hexagonal BFe4Sc [P6/mmm] by DFT-r2SCAN -> ε_2 at 0.5 eV excluding the intraband (Drude) term 56, ε_2 at 0.75 eV excluding the intraband (Drude) term 44, ε_2 at 1 eV excluding the intraband (Drude) term 42, ε_2 at 1.25 eV excluding the intraband (Drude) term 37, ε_2 at 1.5 eV excluding the intraband (Drude) term 29, ε_2 at 2 eV excluding the intraband (Drude) term 24
trigonal Cl6MnNpTl [P-31c] by r2SCAN+U+rVV10 -> mean atomic volume 30.4 Å3/atom
orthorhombic Al2Au3Cu [Imma] by DFT-r2SCAN -> unscreened free-carrier plasma energy ħω_p 7.66 eV, minimum unscreened ħω_p over polarizations 7.35 eV, energy of the lowest-lying plasmon 15.98 eV, negative of the ratio of the real to the imaginary part of the permittivity at 633 nm 0.65, solar absorptance of an opaque sample 25 %, luminous transmittance of a 10 nm thick film 21 %
orthorhombic GePt4Sc2Si [Amm2] by DFT-r2SCAN -> number of electrons in occupied 3d states per Sc atom 1.8, Sc 3d-band center vs. E_F (occupied states) -2.71 eV, number of electrons in occupied 5d states per Pt atom 9.0, Pt 5d-band center vs. E_F (occupied states) -3.98 eV, number of electrons in occupied 4s states per Ge atom 1.4, Ge 4s-band center vs. E_F (occupied states) -9.84 eV
tetragonal GeHfRh5 [P4/mmm] by DFT-r2SCAN -> electric field gradient V_zz at Ge 3.15 ×10²¹ V/m², quadrupole asymmetry parameter for germanium 0.00, Ge quadrupolar coupling magnitude 14.9 MHz, highest-frequency Ge NQR line 2.48 MHz
spodumene (AlLiO6Si2) by DFT-r2SCAN -> elastic tensor component C46 2.4 GPa
cubic AgNi4Se8 [F-43m] by DFT-r2SCAN -> ε_2 at 3 eV excluding the intraband (Drude) term 9.1, ε_2 at 5 eV excluding the intraband (Drude) term 3.3
tetragonal BLa2Mg2Rh4 [I4/mmm] by DFT-r2SCAN -> Mg quadrupolar coupling magnitude 1.90 MHz, highest-frequency Mg NQR line 0.571 MHz, electric field gradient V_zz at Rh -6.11 ×10²¹ V/m², quadrupole asymmetry parameter for rhodium 0.94, electric field gradient V_zz at B 1.60 ×10²¹ V/m², quadrupole asymmetry parameter for boron 0.00
monoclinic La3Y7 [C2/m] by DFT-r2SCAN -> elastic tensor component C44 14.9 GPa, elastic tensor component C55 15.9 GPa, elastic tensor component C66 20.9 GPa, elastic tensor component C15 4.5 GPa, elastic tensor component C25 2.8 GPa, elastic tensor component C35 -3.3 GPa
cubic AlCrRuTi [F-43m] by DFT-r2SCAN -> electron band mass 0.88 m_e
monoclinic Ce2NaTe4Tl [P2/m] by r2SCAN+rVV10 -> energy above the convex hull 12 meV per atom, cohesive energy 4.17 eV/atom, crystal density 5.96 g/cm3
triclinic Cl5HgNp [P-1], Mössbauer signal from 237Np nuclei by r2SCAN+rVV10 -> mean IS (vs. NpAl2) -4 mm/s